The (010) surface of hafnium niobium molybdenum carbide (HfNb2MoC4) [C2/m] (4.7 Å thick film) was studied in PET-MAD-S 1.6 (machine-learned potential), where its surface energy γ equals 3.4 J/m^2. The (100) surface of MgZnTe2 [Pna21] (11.4 Å film) was studied in PET-OMAD-S (machine-learned potential), where its surface energy γ equals 0.3 J/m^2. Within PET-MAD-S 1.6 (machine-learned potential), the (10-10) surface of Ca-Pd-Ga-Al compound CaPd4Ga2Al [R-3m] (5.0 Å thick film) is found to have a surface energy γ of 1.2 J/m^2. Within revTPSS, the (110) NaCl-type SnSe surface (6.3 Å thick film) is found to have a surface energy γ of 0.5 J/m^2. The (10-11) surface of Mo-Al compound Mo2Al [P-3m1] (8.8 Å thick film) was studied in PBEsol, where its surface energy γ equals 2.6 J/m^2. The (100) surface of Ti2Ag [I4/mmm] (7.3 Å film) was studied in BEEF-vdW (remark: doubtful: it includes the strain energy of another functional's geometry), where its surface energy γ equals 1.9 J/m^2. The (101) surface of Pd-Ag-Zn compound PdAg4Zn5 [P4/mmm] (12.1 Å thick film) was studied in HSE06 (remark: doubtful: it includes the strain energy of another functional's geometry), where its surface energy γ equals 1.2 J/m^2. the (11-20) Ti2Zr2C3N surface [R-3m] (7.9 Å thick film) was studied in PBEsol, where its surface energy γ equals 3.2 J/m^2. The (110) surface of Cu-Al compound CuAl5 [Pmmm] (4.5 Å thick film) was studied in MACE-MPA-0 (machine-learned potential), where its surface energy γ equals 0.7 J/m^2. The (101) surface of CaTaGe [P4/nmm] (14.3 Å film) was studied in optPBE-vdW (remark: doubtful: it includes the strain energy of another functional's geometry), where its surface energy γ equals 1.7 J/m^2. Within LDA, the (11-20) surface of BaAgBi [P-6m2] (12.2 Å film) (remark: doubtful: it includes the strain energy of another functional's geometry) is found to have a surface energy γ of 0.7 J/m^2. The (110) surface of half-Heusler TiIrAs [F-43m] (4.2 Å film) was studied in r2SCAN+SOC, where its surface energy γ equals 1.9 J/m^2. Within MACE-MPA-0 (machine-learned potential), the (101) surface of Rb2NiBr4Cl2 [I4/mmm] (11.6 Å film) is found to have a surface energy γ of 0.1 J/m^2. The (10-11) surface of gold antimonide (Au3Sb2) [P-3m1] (9.5 Å thick film) was studied in HSE06 (remark: doubtful: it includes the strain energy of another functional's geometry), where its surface energy γ equals 0.3 J/m^2. The (111) surface of Rh3Ga [Pm-3m] (8.8 Å film) was studied in HSE12s (remark: doubtful: it includes the strain energy of another functional's geometry), where its surface energy γ equals 1.7 J/m^2. Within MACE-MPA-0 (machine-learned potential), the (110) surface of scandium zirconium oxide (Sc2Zr2O7) [C2/m] (10.6 Å thick film) (remark: doubtful: the cells may differ in a second way, such as a distortion that only some of them made, so their differences needn't come from the stated change) is found to have a surface energy γ of 0.7 J/m^2. The (100) surface of Nb-Cu-Al compound NbCuAl [I4mm] (8.6 Å thick film) was studied in BEEF-vdW (remark: doubtful: it includes the strain energy of another functional's geometry), where its surface energy γ equals 2.1 J/m^2. The (100) surface of W-Rh-Pt compound WRhPt [I4mm] (6.9 Å thick film) was studied in PBEsol, where its surface energy γ equals 3.0 J/m^2. Within HSE06, the (001) surface of iridium silicide (Ir2Si) [Pnma] (11.5 Å thick film) (remark: doubtful: it includes the strain energy of another functional's geometry) is found to have a surface energy γ of 2.3 J/m^2. The (11-20) surface of titanium tantalum zinc carbide (TiTaZnC) [R3m] (9.2 Å thick film) was studied in HSE06 (remark: doubtful: it includes the strain energy of another functional's geometry), where its surface energy γ equals 2.5 J/m^2. the (100) marcasite-type NiAs2 surface (9.5 Å thick film) was studied in PBEsol, where its surface energy γ equals 1.5 J/m^2. the (11-20) VHf2CN2 surface [P3m1] (9.4 Å thick film) was studied in r2SCAN, where its surface energy γ equals 2.9 J/m^2. Within r2SCAN, the (110) surface of MgSnBi2 [I-42d] (9.5 Å film) is found to have a surface energy γ of 0.4 J/m^2. The (11-20) surface of Ru-Co-Ni compound Ru2Co3Ni2 [R3m] (5.1 Å thick film) was studied in r2SCAN, where its surface energy γ equals 2.5 J/m^2.